{"formula": "Al2AsBi", "sg": "#21", "xc": "optB88-vdW", "theoretical minimum direct energy gap [eV]": 0.390}
{"formula": "CaB2HfO6", "sg": "#167", "case": "ε_biax = -1.2% in the (0001) plane", "xc": "HSE06", "theoretical bandgap [eV]": 6.98}
{"formula": "HfZr3Cl8", "sg": "#160", "xc": "optB88-vdW", "conduction-band effective mass [mₑ]": 0.72}
{"formula": "SO3", "sg": "#14", "xc": "evGW@r²SCAN", "theoretical bandgap [eV]": 10.29}
{"formula": "Pb6SiO8", "sg": "#216", "case": "using the Sn6SiO8 cell parameters", "xc": "r2SCAN", "onset of the high-absorption region (α ≥ 10/μm) [eV]": 3.355, "power reflection coefficient at 589 nm [%]": 17.87, "RI at 589 nm": 2.465, "extinction coefficient at 589 nm": 0.000, "RI at 193 nm": 1.551, "extinction coefficient at 193 nm": 1.548}
{"formula": "Cs2PoBr2Cl4", "sg": "#139", "xc": "HISS", "theoretical bandgap [eV]": 3.93}
{"formula": "TiZrTa2Ge2", "sg": "#107", "xc": "HSE06", "theoretical bandgap [eV]": 0.00}
{"formula": "MgCd3As8", "sg": "#21", "xc": "PBEsol", "mh* (harmonic average over directions) [mₑ]": 0.187, "Hill-averaged shear modulus GH [GPa]": 18.75, "Hill-averaged Young's modulus [GPa]": 49.27, "maximum zone-centre phonon frequency ω_max of the modelled cell [cm-1]": 283.2, "excess enthalpy over a mechanical mixture of I4122 CdAs2 and I4122 MgAs2 [meV/atom]": 0.208, "ν_VRH": 0.314}